DFT results

HSE06+D3 run on ICl3 [Pnma, No. 62] finished: calculated bandgap energy = 2.62 eV
r2SCAN+rVV10 run on MoMgTeO6 [P2_12_12, No. 18] finished: magnetization M = 0.00 μ_B/atom